First-principles data

m-HfO2, complex of the oxygen vacancy and a hydrogen interstitial defect, O site with 3 Hf ligands, mean bond length 2.08 Å, net spin moment 0 μB when the charge is +1 and 1 μB when it is 0 by r2SCAN (remark: one charge is never the lowest (negative U); this method missed its lab check) → (0/+1) donor level above the valence band 4.44 eV, donor ionization energy (0/+1) 0.14 eV
cubic Zn4SeS3 (P-43m), phosphorus at the sulfur position, alloy with ordered site occupancies by r2SCAN with HSE06 band edges + a polaron self-interaction correction (remark: may be too deep; the host's gap may be too narrow; this method missed its lab check) → acceptor ionization energy (−1/0) 0.86 eV, (−1/0) acceptor level below the conduction band 2.17 eV
4H-SiC, complex of boron at the carbon position and magnesium at the silicon position, h site of Si, k site of C, net magnetization 2 μB in the +1 charge state and 1 μB in the 0 charge state, +1 charge state in a metastable structure by r2SCAN (remark: one charge is never the lowest (negative U); this method missed its lab check) → (0/+1) donor level above the valence band 0.03 eV, donor ionization energy (0/+1) 2.58 eV
Ni_i in a-SiOCN:H (11% H), ground-state site in each structural model, averaged over models by PBEsol on r2SCAN geometries (remark: not checked against measurements; the glass is a bond-switching model; inside a band) → (+1/+2) double donor level above the valence band -0.07 eV
alpha-Al2O3 (R-3c), Ca on Al's site next to a vacancy of O, in its lowest form at each charge by DD-r2SCAN (remark: not checked against measurements) → (0/+1) donor level above the valence band 5.03 eV, pressure coefficient of the energy separation from the VBM up to the (+1/0) level -4 meV/GPa, rate of change with pressure of EC − ET for the (+1/0) level 54 meV/GPa
W_HfV_S defect pair in a free-standing 1T-HfS2 monolayer by r2SCAN+rVV10 + SOC (remark: an unsure charge correction; such values missed their lab check) → (−2/−1) double acceptor level above the valence band 2.15 eV, (−2/−1) double acceptor level below the conduction band -0.59 eV, (-1/-2) charge transition level relative to the vacuum level -4.49 eV
cubic C (Fd-3m), tin–vacancy pair, total magnetization (μB): 2 for q = 0, 1 for q = -1 by HISS (remark: this method missed its lab check) → acceptor ionization energy (−1/0) 2.55 eV, (−1/0) acceptor level below the conduction band 3.47 eV
zinc-blende GaP, complex of magnesium at the gallium position and the phosphorus vacancy, lowest-energy structure taken separately for each charge by r2SCAN (remark: not checked against measurements) → (−2/−1) double acceptor level above the valence band 1.35 eV, pressure coefficient of the energy separation from the VBM up to the (-1/-2) level -17 meV/GPa, rate of change with pressure of EC − ET for the (-1/-2) level -2 meV/GPa